DFT results

monoclinic hafnium oxide, Ti_{Hf}–F_{O} center | r2SCAN | lowest energy found relative to the nearest pair (charge +1, 3.57 Å apart): 0.08 eV | lowest energy found relative to the nearest pair (charge +1, 3.73 Å apart): 0.14 eV | lowest energy found relative to the nearest pair (charge +1, 3.92 Å apart): 0.15 eV | lowest energy found relative to the nearest pair (charge +1, 4.28 Å apart): 0.08 eV | lowest energy found relative to the nearest pair (charge +1, 4.52 Å apart): 0.10 eV | lowest energy found relative to the nearest pair (charge +1, 4.77 Å apart): 0.13 eV
hexagonal gallium nitride, Sc_{Ga}–Ge_{Ga} center | r2SCAN | lowest energy found relative to the nearest pair (charge +1, 4.5 Å apart): 0.02 eV
β-gallium oxide in C2/m, Sn_{Ga}–Be_{Ga} center | r2SCAN | lowest energy found relative to the nearest pair (charge 0, 4.47 Å apart): 0.22 eV
rutile GeO2 in P42/mnm, Al on Ge's site next to Al on Ge's site | r2SCAN | lowest energy found relative to the nearest pair (charge -2, 4.41 Å apart): -0.16 eV
cubic gallium arsenide, In_{Ga}–Cu_{Ga} center | r2SCAN | lowest energy found relative to the nearest pair (charge -2, 5.67 Å apart): -0.01 eV
rutile tin dioxide in P4_2/mnm, In_{Sn}–In_{Sn} center | r2SCAN | lowest energy found relative to the nearest pair (charge -2, 4.76 Å apart): -0.15 eV
wurtzite ZnO in P63mc, F on O's site next to N on O's site | r2SCAN | lowest energy found relative to the nearest pair (charge 0, 4.56 Å apart): 0.17 eV
monoclinic zirconia, La_{Zr}–Ca_{Zr} center | r2SCAN | lowest energy found relative to the nearest pair (charge -3, 4.56 Å apart): -0.05 eV
4H-SiC in P63mc, B on Si's site next to S on C's site | r2SCAN | lowest energy found relative to the nearest pair (charge +1, 3.61 Å apart): 1.41 eV
c-indium oxide, Mo_{In}–Al_{In} center | r2SCAN | lowest energy found relative to the nearest pair (charge +3, 5.08 Å apart): 0.38 eV | lowest energy found relative to the nearest pair (charge +3, 5.13 Å apart): 0.34 eV
w-aluminum nitride, O_{N}–C_{N} center | r2SCAN | lowest energy found relative to the nearest pair (charge 0, 4.37 Å apart): 0.23 eV
rhombohedral lanthanum aluminate, V_{O}–Sr_{La} center | r2SCAN | lowest energy found relative to the nearest pair (charge +1, 4.56 Å apart): 0.04 eV | lowest energy found relative to the nearest pair (charge +1, 4.64 Å apart): 0.06 eV | lowest energy found relative to the nearest pair (charge +1, 4.65 Å apart): 0.05 eV | lowest energy found relative to the nearest pair (charge +1, 4.74 Å apart): 0.06 eV